According to DFT (r2SCAN), an O atom (bonded to 1 In and 3 Zn; 3.80 Å from the defect) at an O vacancy holding two H (charge +2; as one H on metal and a hydroxyl; the missing O was bonded to 3 In and 1 Zn; nearest metals Zn at 1.7 Å, In at 2.0 Å, In at 2.6 Å, In at 3.0 Å and In at 3.6 Å) in amorphous In-Zn mixed oxide with a molar In-to-Zn ratio of 1:3 (remark: such values missed their lab check; a learned potential made the glass) has a C_Q(¹⁷O) of -2.14 MHz and a η (EFG) of 0.75.
According to DFT (PBEsol), Zn replacing Ta at a ⟨100⟩ dislocation of edge character in tantalum (Im-3m, No. 229) (slip vector ⟨100⟩ on (011), line sense along ⟨011⟩, one defect per 9.3 Å of dislocation length) has a distance between Zn and its closest neighboring atom in the bulk of 2.85 Å and a Lowdin charge of Zn, bulk of 1.12 e.
According to hybrid DFT (HSE06), O_i in low-density a-InGaZnO4 (ρ = 5.53 g/cm³) (remark: a learned potential made the glass; not checked against measurements, and a related check on crystals missed) has a standard deviation σ of the site-resolved (0/-2) charge-state transition levels referenced to the valence-band maximum of 0.29 eV.
At the hybrid DFT (HSE06) level, a Si vacancy near the interface of SiO2 on the polar faces of 4H-SiC (model 3) (5.8 Å into the 4H-SiC from interface 1, the Si face, (0001), of 4H-SiC against SiO2, at a site bonded to 4 C) (remark: one site in one model; this method missed its lab check) shows an isotropic C-13 hyperfine coupling of the atom with the most spin at charge state -1 of 46.3 MHz.
At the rev-vdW-DF2 level, the band of the bend of OH bonded to Si (mixed with the Si-O stretch of OH bonded to Si; the 4th highest in wavenumber of 4 such; one mode per cell) at the reacting site after the step O-H* + Si(nPr)(OMe)3 → O-Si(nPr)(OMe)2* + MeOH on hydroxylated α-cristobalite SiO2(101) (single silanols, 4.9 OH/nm²) (cell area 1.6 nm²) (remark: such values missed their lab check in r2SCAN+rVV10; the product may have lower forms) shows a harm. freq. of 874 cm-1.
At the transition-state theory with Eckart tunneling on ωB97M-V//ωB97X-D3(BJ) level, the gas-phase silylation Ti(CH3)2Cp2 + Si2H6 → Ti(SiH3)(CH3)Cp2 + SiH3CH3 (remark: not checked against measurements; part of the path wasn't followed, so the barrier may be higher) shows a high-pressure-limit log₁₀(reaction efficiency per collision) at 100 °C of -32.5, a high-pressure-limit log₁₀(reaction efficiency per collision) at 200 °C of -26.8, a high-pressure-limit log₁₀(reaction efficiency per collision) at 300 °C of -23.1 and a high-pressure-limit log₁₀(reaction efficiency per collision) at 400 °C of -20.5.
At the ωB97M-V/SMD//B3LYP-D4 with no outer waters level, [Ru(NO3)2(OH)(H2O)3] in aqueous solution (octahedral, doublet, ligand bound by 2 O; ligand, in any protonation state: nitrate) shows a minimum Wiberg bond index between Ru and the ligand's O atoms of 0.30, a maximum Ru–O_ligand Wiberg bond order of 0.42, a ruthenium–hydroxo Wiberg bond order (WBO) of 0.77, a lowest Ru–O(H2O) WBI of 0.32 and a largest Ru–water Wiberg bond order of 0.34.
According to r2SCAN + one-dimensional multiphonon theory with HSE06 coupling, Rh_In in zincblende indium phosphide (F-43m, No. 216) (μ_tot(q = 0) = 2 μB, μ_tot(q = -1) = 3 μB) (remark: the spin is unsure; such values missed their lab check badly, and real capture can be far faster) has a σn (direct multiphonon, 300 K, q = 0) of 1e-17 cm².
According to ωB97M-V//r2SCAN+rVV10, the etch reaction 1/2 Sc2O3(s) + 3 H(Me2amd)(g) → Sc(Me2amd)3(g) + 1.5 H2O(g) (Me2amd = N,N'-dimethylacetamidinate) of Sc2O3 (bulk) (Ia-3) (remark: only r2SCAN+rVV10 has a lab check's verdict) has an energy of the overall reaction per atom removed of 2.22 eV.
At the r2SCAN+rVV10 level, the reaction O-H* + ZrCl4 → O-ZrCl3* + HCl (first ligand exchange) on hydroxylated hexagonal La2O3(0001) (10.0 OH nm⁻²) (1.20 nm² surface cell) (remark: not checked against measurements) shows an energy change on going from the separated reactants to the separated products of -2.54 eV, an E(separated products, best site found) − E(separated reactants) of -2.73 eV, an energy of reaction from isolated reactants to adsorbed products, before any product desorbs of -3.21 eV and an energy needed to release the adsorbed product into the gas phase of 0.67 eV.
At the ωB97M-V//ωB97X-D3(BJ) level, the gas-phase reaction Ta(CH3)3Cl2 + HCl → Ta(CH3)2Cl3 + CH4 (remark: this method missed its lab check on transition metals' reaction enthalpies) shows an enthalpy of reaction at 298 K of -153.1 kJ/mol, a reaction free energy ΔG at 100 °C and 1 bar of -150.9 kJ/mol, a reaction free energy ΔG at 200 °C and 1 bar of -150.5 kJ/mol, a reaction free energy ΔG at 300 °C and 1 bar of -149.9 kJ/mol and a reaction free energy ΔG at 400 °C and 1 bar of -149.2 kJ/mol.
At the PBEsol on HSE06 geometries level, C on O's site next to Y on Hf's site in HfZrO4 (Pc) (polar orthorhombic phase, Hf and Zr in alternate (001) planes, charge 0, spin 1/2, on the O site with 2 Hf and 2 Zr at a mean 2.19 Å, about C1 symmetry, nucleus: O with 2 Zr at 2.03 to 2.17 Å and 1 Hf at 2.11 Å, 2.69 Å from the atom with the most spin) (remark: this charge is never the stable one) shows an isotropic ¹⁷O HFCC of -8.97 MHz, a ¹⁷O anisotropic HFCC A_aniso (A∥ = A_iso + 2A_aniso) of -5.41 MHz, a ¹⁷O CQ of 1.04 MHz and a local spin population from Voronoi analysis of 0.040 electrons.
At the rev-vdW-DF2 on r2SCAN+rVV10 geometries level, the reaction Al-O + HCl → Al-Cl + H-O of one molecule with one Al-O bond in amorphous phase of LaAlO3 (on average for 3 bonds taken as representative) (remark: the same calculation in r2SCAN+rVV10 missed its lab check on reaction energies; a learned potential made the glass; the search is unsure in glasses with a metal; many such bonds gave no path; at some sites the attacked bond doesn't fully break; at some sites it includes a lasting rearrangement of the glass) shows a reaction energy ΔE referenced to the isolated molecule and the bare glass, negative if favorable of 0.80 eV.
According to DD-PBE0 on HSE06 geometries, Al on Hf's site next to Ta on Hf's site in monoclinic HfO2 (P21/c) (charge +1, spin 1/2, about C1 symmetry, nucleus: Ta with 7 O at 1.95 to 2.24 Å, part of the defect, 4.04 Å from the atom with the most spin) (remark: a lower, rearranged state exists) has a local spin population from Voronoi analysis of 0.000 electrons.
According to hybrid DFT (HSE06), an O atom (bonded to 3 Al at 1.83 to 1.87 Å; 2.4 Å from the defect's centre; 4.7 Å into the amorphous Al2O3 from the interface) at an O vacancy (charge +2; 3.7 Å into the amorphous Al2O3 from the interface) in a stack of amorphous Al2O3/amorphous SiO2 heterostructure (remark: one small model of the interface; includes a wider rearrangement of the stack) has a q_IAO(O) in the ground state of -0.89 e.
At the rev-vdW-DF2 level, SiHCl3* → SiCl3* + H* on the Ni-terminated (100) surface of δ-Ni2Si (b < a < c setting) with 2.9 PF3/nm² preadsorbed (surface cell area 1.05 nm²) (remark: not checked against measurements; the layer rearranges into a higher form than its reference, and a lower one may exist; an adsorbed state may be short-lived; it may split as it lands) shows a reaction energy for separately adsorbed reactants and products of -0.53 eV.